Computed values

formula; symmetry; case; method; formation energy [eV per atom]; measured
NaMnGe₂O₆; No. 15; -; hybrid DFT (HSE06); -1.82; -
BaHf₂N₃; No. 63; -; DFT (r2SCAN); -1.56; -
LaSc₄S₆; No. 63; -; DFT (r2SCAN); -2.25; -
Ba₃Sr₉Bi₄Br₁₂; No. 47; -; hybrid DFT (HSE06); -1.89; -
Y₄Sb₃Te; No. 47; -; r2SCAN+rVV10; -1.49; -
Hg₃Te₂Se; No. 44; -; r2SCAN+rVV10; -0.18; -
Hg₄Ti₆Ta₄O₂₅; No. 2; -; r2SCAN+U; -2.72; -
ZrMnSi; No. 189; -; DFT (r2SCAN); -0.76; -
CaPb(BO₃)₂; No. 148; -; DFT (r2SCAN); -2.35; -
AcNi₂B₂C; No. 139; -; DFT (r2SCAN); -0.35; -
Ca7H12F2; C2/m; -; DFT (r2SCAN); -1.16; -
YZn₃AlTi₃O₁₂; No. 148; -; DFT (r2SCAN); -2.86; -
Li29MgZnO(CN2)15(NH2); Cm; -; DFT (r2SCAN); -0.76; -
Sc20O19; I4/m; -; r2SCAN+rVV10; -3.12; -
Sr₂₉La₂O₃₂; No. 139; -; hybrid DFT (HSE06); -2.80; -
MgZnMo₄O₈; No. 216; -; r2SCAN+U; -2.07; -
Ir2Ga; Pmm2; no spin; DFT (r2SCAN); -0.25; -
Ba₂CrS₄; No. 139; -; DFT (r2SCAN); -1.68; -
ZnInO(BO₃); No. 62; -; r2SCAN+rVV10; -2.10; -
Zr2MnZn; Fm-3m; -; DFT (r2SCAN); -0.09; -
Be2SiO4; I-42d; -; DFT (r2SCAN); -2.94; Be2SiO4 (trigonal, R-3): formation enthalpy -2145 kJ/mol
Y₁₆AgGa₁₅O₄₈; No. 2; -; r2SCANh; -2.94; -
KTi₆Bi₄Sb₄; No. 191; -; r2SCAN+rVV10; -0.46; -
Ba₂Ac₆N₇; No. 166; -; DFT (r2SCAN); -1.15; -
Rb6SbTe5O11F7; P-1; -; r2SCAN+rVV10; -1.96; -
BaBe₁₃; No. 147; -; DFT (r2SCAN); 0.04; -
LaZnAsO; No. 166; -; r2SCAN+rVV10; -2.08; -
Zr3Si2S; Pmmn; -; DFT (r2SCAN); -1.21; -
RbBa₃Hf₃O₈F₃; No. 129; -; r2SCAN+rVV10; -3.75; -
CeNb₂C₃; No. 164; -; DFT (r2SCAN); -0.54; -
NbMo3O11; P21/m; -; r2SCAN+rVV10; -2.26; -
AuGaS2; Ibam; -; HSE06+D3; -0.52; -